{"compound": "In2O3:H (Ia-3, 4.17% of O sites, [H] = 1.9×10²¹ cm⁻³)", "system": "without spin-orbit coupling, periodic arrangement of neutral dopant atoms, undoped bulk r2SCAN cell dimensions", "method": "HSE06 on r2SCAN geometries", "remark": "this method missed its lab check", "rise of the absorption edge (undoped host with as many electrons in rigid bands) [eV]": 1.735, "optical effective mass (undoped host with as many electrons in rigid bands) [m_e]": 0.440, "unscreened plasma energy (undoped host with as many electrons in rigid bands) [eV]": 2.45}
{"compound": "ZnO (space group P6_3mc) doped with 8.8×10²⁰ cm⁻³ of Si replacing 2.08% of the Zn atoms", "system": "without spin-orbit coupling, periodic arrangement of neutral dopant atoms, undoped bulk r2SCAN cell dimensions", "method": "HSE06 on r2SCAN geometries", "remark": "this method missed its lab check", "rise of the absorption edge (undoped host with as many electrons in rigid bands) [eV]": 1.632, "optical effective mass (undoped host with as many electrons in rigid bands) [m_e]": 0.494, "unscreened plasma energy (undoped host with as many electrons in rigid bands) [eV]": 2.22}
{"compound": "Sn-doped In2O3 (Ia-3, 9.5×10²⁰ cm⁻³, 3.12% of In sites substituted)", "system": "r2SCAN cell dimensions of the dopant-free crystal, periodic neutral dopants on 6-coordinate sites with O ligands, local point group -3, spin-orbit effects excluded", "method": "r2SCAN meta-GGA", "remark": "the same calculation in HSE06 missed its lab check; another form is close in energy, and other methods may prefer it", "rise of the absorption edge (undoped host with as many electrons in rigid bands) [eV]": 1.221, "optical effective mass (undoped host with as many electrons in rigid bands) [m_e]": 0.389, "unscreened plasma energy (undoped host with as many electrons in rigid bands) [eV]": 1.84}
{"compound": "tetragonal SnO2 (P42/mnm) with 2.08% of the O atoms replaced by Br (1.1×10²¹ cm⁻³)", "system": "periodic array of neutral dopants, at the undoped r2SCAN lattice, site symmetry m, no spin-orbit coupling", "method": "LAK on r2SCAN geometries", "remark": "the same calculation in HSE06 missed its lab check; another form is close in energy, and other methods may prefer it", "rise of the absorption edge (undoped host with as many electrons in rigid bands) [eV]": 1.445, "optical effective mass (undoped host with as many electrons in rigid bands) [m_e]": 0.408, "unscreened plasma energy (undoped host with as many electrons in rigid bands) [eV]": 1.97}
{"compound": "monoclinic β-Ga2O3 (C2/m) with 1.67% of the Ga atoms replaced by Sn (6.3×10²⁰ cm⁻³)", "system": "uncharged dopants in a regular array, each next to 6 oxygen atoms, r2SCAN lattice as before doping, mirror-only site symmetry, SOC ignored", "method": "TASK on r2SCAN geometries", "remark": "the same calculation in HSE06 missed its lab check", "rise of the absorption edge (undoped host with as many electrons in rigid bands) [eV]": 0.781, "optical effective mass (undoped host with as many electrons in rigid bands) [m_e]": 0.406, "unscreened plasma energy (undoped host with as many electrons in rigid bands) [eV]": 1.47}
{"compound": "Ge-doped InAs (F-43m, 2.8×10²⁰ cm⁻³, 1.56% of As sites substituted)", "system": "ordered neutral dopants, r2SCAN+rVV10 lattice parameters of the pristine host, spin-orbit coupling neglected", "method": "LAK on r2SCAN geometries", "remark": "the same calculation in HSE06 missed its lab check", "rise of the absorption edge [eV]": 0.185, "optical effective mass of the holes [m_e]": 0.518, "unscreened plasma energy [eV]": 0.860}
{"compound": "Ge-doped InAs (F-43m, 6.25% of As sites substituted, 1.1×10²¹ cm⁻³)", "system": "ordered neutral dopants, r2SCAN+rVV10 lattice parameters of the pristine host, spin-orbit coupling neglected", "method": "TASK on r2SCAN geometries", "remark": "the same calculation in HSE06 missed its lab check", "rise of the absorption edge [eV]": 0.485, "optical effective mass of the holes [m_e]": 0.466, "unscreened plasma energy [eV]": 1.81}
{"compound": "InAs (F-43m) with Sn on 6.25% of the In sites (1.1×10²¹ cm⁻³)", "system": "periodic array of neutral dopants, at the undoped r2SCAN+rVV10 lattice, no spin-orbit coupling", "method": "HSE06 on r2SCAN geometries", "remark": "this method missed its lab check; the sampled k-points may miss some valleys", "rise of the absorption edge (undoped host with as many electrons in jellium) [eV]": 1.578, "optical effective mass (undoped host with as many electrons in jellium) [m_e]": 0.248, "unscreened plasma energy (undoped host with as many electrons in jellium) [eV]": 2.49}
{"compound": "Ge-doped GaAs (F-43m, 3.4×10²⁰ cm⁻³, 1.56% of As sites substituted)", "system": "without spin-orbit coupling, periodic arrangement of neutral dopant atoms, undoped bulk r2SCAN cell dimensions", "method": "TASK on r2SCAN geometries", "remark": "the same calculation in HSE06 missed its lab check", "rise of the absorption edge (undoped host with as many holes in rigid bands) [eV]": 0.284, "optical effective mass (undoped host with as many holes in rigid bands) [m_e]": 0.385, "unscreened plasma energy (undoped host with as many holes in rigid bands) [eV]": 1.11}
{"compound": "GaN (P63mc) with S on 1.39% of the N sites (6.1×10²⁰ cm⁻³)", "system": "periodic array of neutral dopants, at the undoped r2SCAN lattice, no spin-orbit coupling", "method": "LAK on r2SCAN geometries", "remark": "the same calculation in HSE06 missed its lab check", "rise of the absorption edge (undoped host with as many electrons in rigid bands) [eV]": 1.049, "optical effective mass (undoped host with as many electrons in rigid bands) [m_e]": 0.373, "unscreened plasma energy (undoped host with as many electrons in rigid bands) [eV]": 1.50}
{"compound": "GaN (space group P6_3mc) doped with 9.2×10²⁰ cm⁻³ of Ge replacing 2.08% of the Ga atoms", "system": "without spin-orbit coupling, periodic arrangement of neutral dopant atoms, undoped bulk r2SCAN cell dimensions", "method": "LAK on r2SCAN geometries", "remark": "the same calculation in HSE06 missed its lab check", "rise of the absorption edge (undoped host with as many electrons in rigid bands) [eV]": 1.290, "optical effective mass (undoped host with as many electrons in rigid bands) [m_e]": 0.420, "unscreened plasma energy (undoped host with as many electrons in rigid bands) [eV]": 1.73}
{"compound": "GaAs (F-43m) with Se on 3.12% of the As sites (6.9×10²⁰ cm⁻³)", "system": "periodic array of neutral dopants, at the undoped r2SCAN lattice, no spin-orbit coupling", "method": "LAK on r2SCAN geometries", "remark": "the same calculation in HSE06 missed its lab check", "rise of the absorption edge (undoped host with as many electrons in rigid bands) [eV]": 0.644, "optical effective mass (undoped host with as many electrons in rigid bands) [m_e]": 0.212, "unscreened plasma energy (undoped host with as many electrons in rigid bands) [eV]": 2.11}
{"compound": "InGaZnO4 (R3m) with Al on 25% of the Zn sites (3.1×10²¹ cm⁻³)", "system": "crystal with Ga and Zn in separate layers, periodic array of neutral dopants, at the undoped r2SCAN lattice, no spin-orbit coupling", "method": "LAK on r2SCAN geometries", "remark": "the same calculation in HSE06 missed its lab check", "rise of the absorption edge (undoped host with as many electrons in rigid bands) [eV]": 1.960, "optical effective mass (undoped host with as many electrons in rigid bands) [m_e]": 0.646, "unscreened plasma energy (undoped host with as many electrons in rigid bands) [eV]": 2.56}
{"compound": "ZnO:I (P63mc, [I] = 1.2×10²¹ cm⁻³, 2.78% of O sites)", "system": "without spin-orbit coupling, periodic arrangement of neutral dopant atoms, undoped bulk r2SCAN cell dimensions", "method": "r2SCAN meta-GGA", "remark": "the same calculation in HSE06 missed its lab check", "rise of the absorption edge (undoped host with as many electrons in rigid bands) [eV]": 1.353, "optical effective mass (undoped host with as many electrons in rigid bands) [m_e]": 0.470, "unscreened plasma energy (undoped host with as many electrons in rigid bands) [eV]": 1.86}
{"compound": "GaN (P63mc) with Mg on 2.78% of the Ga sites (1.2×10²¹ cm⁻³)", "system": "periodic array of neutral dopants, at the undoped r2SCAN lattice, no spin-orbit coupling", "method": "LAK on r2SCAN geometries", "remark": "the same calculation in HSE06 missed its lab check", "rise of the absorption edge [eV]": 0.279, "optical effective mass of the holes [m_e]": 1.63, "unscreened plasma energy [eV]": 1.02}
{"compound": "tetragonal SnO2 (P42/mnm) with 2.08% of the O atoms replaced by F (1.1×10²¹ cm⁻³)", "system": "without spin-orbit coupling, periodic arrangement of neutral dopant atoms, undoped bulk r2SCAN cell dimensions", "method": "TASK on r2SCAN geometries", "remark": "the same calculation in HSE06 missed its lab check", "rise of the absorption edge (undoped host with as many electrons in rigid bands) [eV]": 1.405, "optical effective mass (undoped host with as many electrons in rigid bands) [m_e]": 0.414, "unscreened plasma energy (undoped host with as many electrons in rigid bands) [eV]": 1.96}
{"compound": "Cd-doped GaAs (F-43m, 6.25% of Ga sites substituted, 1.4×10²¹ cm⁻³)", "system": "without spin-orbit coupling, periodic arrangement of neutral dopant atoms, undoped bulk r2SCAN cell dimensions", "method": "TASK on r2SCAN geometries", "remark": "the same calculation in HSE06 missed its lab check", "rise of the absorption edge [eV]": 0.543, "optical effective mass of the holes [m_e]": 0.447, "unscreened plasma energy [eV]": 2.06}
{"compound": "S-doped GaAs (F-43m, 6.25% of As sites substituted, 1.4×10²¹ cm⁻³)", "system": "without spin-orbit coupling, periodic arrangement of neutral dopant atoms, undoped bulk r2SCAN cell dimensions", "method": "TASK on r2SCAN geometries", "remark": "the same calculation in HSE06 missed its lab check; the sampled k-points may miss some valleys", "rise of the absorption edge (undoped host with as many electrons in jellium) [eV]": 0.876, "optical effective mass (undoped host with as many electrons in jellium) [m_e]": 0.237, "unscreened plasma energy (undoped host with as many electrons in jellium) [eV]": 2.83}
{"compound": "crystalline germanium (Fd-3m) with 3.4×10²⁰ cm⁻³ of boron impurities occupying 0.781% of the lattice sites", "system": "periodic charge-neutral doping, pristine r2SCAN lattice constants, SOC not included, using the L-valley conduction band edge", "method": "LAK on r2SCAN geometries", "remark": "the same calculation in HSE06 missed its lab check", "rise of the absorption edge (undoped host with as many holes in rigid bands) [eV]": 0.406, "optical effective mass (undoped host with as many holes in rigid bands) [m_e]": 0.279, "unscreened plasma energy (undoped host with as many holes in rigid bands) [eV]": 1.30}
{"compound": "crystalline germanium (Fd-3m) with 6.8×10²⁰ cm⁻³ of indium impurities occupying 1.56% of the lattice sites", "system": "periodic charge-neutral doping, pristine r2SCAN lattice constants, SOC not included, using the L-valley conduction band edge", "method": "HSE06 on r2SCAN geometries", "remark": "this method missed its lab check", "rise of the absorption edge (undoped host with as many holes in rigid bands) [eV]": 0.598, "optical effective mass (undoped host with as many holes in rigid bands) [m_e]": 0.291, "unscreened plasma energy (undoped host with as many holes in rigid bands) [eV]": 1.80}
{"compound": "Si-doped InAs (F-43m, 6.25% of As sites substituted, 1.1×10²¹ cm⁻³)", "system": "ordered neutral dopants, r2SCAN+rVV10 lattice parameters of the pristine host, spin-orbit coupling neglected", "method": "LAK on r2SCAN geometries", "remark": "the same calculation in HSE06 missed its lab check", "rise of the absorption edge [eV]": 0.527, "optical effective mass of the holes [m_e]": 0.502, "unscreened plasma energy [eV]": 1.75}
{"compound": "Sn-doped β-Ga2O3 (C2/m, 8.33% of Ga sites substituted, 3.2×10²¹ cm⁻³)", "system": "uncharged dopants in a regular array, each next to 6 oxygen atoms, r2SCAN lattice as before doping, mirror-only site symmetry, SOC ignored", "method": "r2SCAN meta-GGA", "remark": "the same calculation in HSE06 missed its lab check", "rise of the absorption edge (undoped host with as many electrons in rigid bands) [eV]": 1.910, "optical effective mass (undoped host with as many electrons in rigid bands) [m_e]": 0.593, "unscreened plasma energy (undoped host with as many electrons in rigid bands) [eV]": 2.72}
{"compound": "C-doped InP (F-43m, 3.1×10²⁰ cm⁻³, 1.56% of P sites substituted)", "system": "ordered neutral dopants, r2SCAN+rVV10 lattice parameters of the pristine host, spin-orbit coupling neglected", "method": "TASK on r2SCAN geometries", "remark": "the same calculation in HSE06 missed its lab check", "rise of the absorption edge [eV]": 0.127, "optical effective mass of the holes [m_e]": 0.497, "unscreened plasma energy [eV]": 0.923}
{"compound": "GaN (space group P6_3mc) doped with 9.2×10²⁰ cm⁻³ of Be replacing 2.08% of the Ga atoms", "system": "without spin-orbit coupling, periodic arrangement of neutral dopant atoms, undoped bulk r2SCAN cell dimensions", "method": "r2SCAN meta-GGA", "remark": "the same calculation in HSE06 missed its lab check", "rise of the absorption edge [eV]": 0.230, "optical effective mass of the holes [m_e]": 1.48, "unscreened plasma energy [eV]": 0.922}